Calculated properties

| Crystal | Space group | Case | Method | Remark | Result |
|---|---|---|---|---|---|
| Au_2/ZnO(10-10) (wurtzite, bare surface) | - | before reaction with the surface | r²SCAN+rVV10 | this method missed its lab check | energy of the heaped or upright form less the flat-lying form 0.91 eV |
| amorphous Si3N4 with 4.3 NH2 and 4.3 NH per nm² | - | O atom (bonded to 2 O) of intact adsorbed O3, coverage 0.86 per nm² | HSE06 ΔSCF on r²SCAN+rVV10 geometries | not checked against measurements; one small patch, and a learned potential made the glass; the surface is metastable, as it has a lower form; at best metastable, as a reacted form is lower; less sure, as electrons probably drifted into a level that the hole pulls down | core-level O 1s binding-energy shift (relative to O bonded to 2 O in gaseous O3) -9.39 eV |
| TiN(111) with a complete NH monolayer at the would-be N positions | - | Hf atom (in C6H18HfN3; bonded to 3 N, and to 3 N of the surface) of the adsorbed product of the step N-H* + Hf(NMe2)4 → N-Hf(NMe2)3* + HNMe2, 1.08 nm⁻² coverage | r²SCAN on r²SCAN+rVV10 geometries | an idealized termination; the product may have lower forms | ground-state Bader charge of Hf 2.42 e; QTAIM charge of Hf in the presence of the core hole, including the hole's charge 2.38 e; change in adsorbate Bader electron population from the ground state to the core-hole state (overestimates electron transfer) 0.73 |
| 4-atom aluminum nucleus on α-cristobalite SiO2(101) bearing 4.9 single (non-geminal) silanols per nm² | - | lowest-energy isomer identified, without surface reaction | rev-vdW-DF2 | the same calculation in r2SCAN+rVV10 missed its lab check; may include a change of the surface itself; rests on an intact structure that is metastable against reacting with the surface | detachment energy of one atom to an isolated adatom 1.54 eV |
| N dangling bond (backed by three Ga) near the interface of Al2SiO5 on GaN(0001) | - | 1.1 Å into the GaN from interface 2, the N face, (000-1), of GaN against Al2SiO5, total charge 0, reaction: among the atoms of N• + H2, a step that breaks N-H and forms N-H | HISS + transition-state theory with a kT/h prefactor | one path at one site in one model; a more direct path may be much lower; the dangling bond's spin starts on another atom; not checked against measurements | decadic logarithm of the forward rate constant in 1/s, corrected for zero-point energy, at 125 °C 4.3; decadic logarithm of the forward rate constant in 1/s, corrected for zero-point energy, at 400 °C 8.1; zero-point-corrected log10 of the reverse reaction rate in s⁻¹ at 125 °C 4.3; zero-point-corrected log10 of the reverse reaction rate in s⁻¹ at 400 °C 8.1 |
| amorphous In-Ga-Zn-O (In:Ga:Zn = 4:2:3) | - | O atom (of a hydroxyl; neighbours Zn at 2.00 Å (which has 4 O), In at 2.13 Å (6 O), In at 2.22 Å (6 O); H at 1.026 Å; 1.03 Å from the defect) at interstitial H (charge +1; as a hydroxyl; nearest metals Zn at 2.2 Å, Zn at 2.6 Å, In at 2.6 Å, In at 2.7 Å and In at 2.8 Å), broadening width 1 eV, energies corrected to reproduce the experimental peak in ZnO | r²SCAN with half a core hole | such values missed their lab check; a learned potential made the glass | oxygen K-edge XAS onset (0.25 Mb cross-section threshold) 533.57 eV; O K-edge XAS centroid (528–548 eV) 540.32 eV; oxygen K-edge absorption peak energy (1st of 2 peaks) 536.8 eV; energy of the 2nd of 2 maxima in the oxygen K-edge X-ray absorption spectrum 541.6 eV |
| an interstitial N2 molecule in amorphous In-Ga-Zn oxide (In:Ga:Zn = 10:1:1) | - | mean over sites beside voids, Fermi level at the conduction band minimum, against N2 gas | HISS | a learned potential made the glass; not checked against measurements; without dispersion | defect formation energy, q = 0 1.40 eV |
| surface decomposition of SiHCH3* to SiCH3* + H* on the Si termination of NiSi2(111) | - | - | optB88-vdW//rev-vdW-DF2 | the same calculation in rev-vdW-DF2 missed its lab check | transition-state energy relative to the adsorbed reactant 0.43 eV |
| monoclinic indium gallium zinc oxide InGaZnO4 | P2/m, monoclinic | substitutional Al impurity at the Zn site (Al_{Zn}), Ga/Zn row ordering, q = +1 | DFT (r2SCAN) | - | mean Bader charge per atom for 4 O atoms lying 1.8 Å from the defect center -1.44 e; Bader charge on a single O atom at 2.2 Å from the defect centre -1.34 e; mean Bader charge per atom for 6 Ga atoms lying 3.3 Å from the defect center 1.93 e; mean Bader charge per atom for 3 Zn atoms lying 3.3 Å from the defect center 1.33 e; Bader charge on a single In atom at 3.5 Å from the defect centre 1.94 e; mean Bader charge per atom for 2 O atoms lying 3.9 Å from the defect center -1.30 e |
| dissociation of adsorbed C2H2 into adsorbed CHC and H on Al/Ni-terminated NiAl(110) with 12.8 preadsorbed Al atoms per nm² | - | supercell area of 0.94 nm² | optB88-vdW//rev-vdW-DF2 | the same calculation in rev-vdW-DF2 missed its lab check on clean surfaces' barriers; an adsorbed state may be short-lived; the barrier may be too high, as the path starts above the reactants' lowest state | reverse reaction barrier with respect to separately adsorbed products 0.73 eV |
| amorphous Ga2O3 | - | Ga atom (bonded to 4 O; 3.43 Å from the defect) at interstitial H (charge -1; as a hydroxyl; nearest metals Ga at 2.4 Å, Ga at 2.7 Å, Ga at 2.8 Å, Ga at 2.9 Å and Ga at 3.1 Å) | LAK on r²SCAN geometries | such values missed their lab check; a learned potential made the glass; metals trap two of the electrons, and in HSE06 such forms are almost never as stable as charge +1 | NQCC C_Q for Ga-71 22.7 MHz |
| gaseous Mg(SiH3)Cl⁺ | - | doublet, cation of: chloro(silyl)magnesium | ωB97X-D3(BJ) | - | Hirshfeld partial charge on magnesium 0.85 e; silyl Hirshfeld charge 0.40 e; Hirshfeld partial charge on chlorine -0.26 e; Hirshfeld atomic spin population of magnesium 0.30; Hirshfeld spin population (Nα − Nβ) of the SiH₃ moiety 0.66; Hirshfeld atomic spin population of chlorine 0.04 |
| Cu | Fm-3m | jump of one solute Cr atom into a neighboring Cu vacancy, 2.53 Å jump with fractional vector 0, 0.5, 0.5 | RPBE + a wind-force scattering model | the same calculation in r2SCAN missed its lab check | wind effective charge–resistivity product K for current along the hop direction (negative if the atom is pushed with the electrons) -146 μΩ cm |
| wurtzite Al0.75Sc0.25N with 2.08% Mg on the cation sublattice and 2.08% O on the anion sublattice | - | no applied stress, one SQS realization with cell contents Al35Sc12MgN47O | r²SCAN+rVV10 | - | volume per cation site 22.50 Å^3; axial ratio c/a 1.554; internal parameter u averaged over the cell 0.3908 |
| an isolated pair of neutral Mg and Br atoms | - | lowest electronic state found, spin-unrestricted | scalar-relativistic r²SCAN | the basis may hold a barely bound electron too tightly | ⟨S**2⟩ at r = 0.6 Å 0.75 |
| the reaction CF3C(O)CCO* → CC(CF3)O* + CO* on Ir(211) | - | - | r²SCAN+rVV10//rev-vdW-DF2 | the same calculation in rev-vdW-DF2 missed its lab check | transition-state energy relative to the adsorbed reactant 0.71 eV |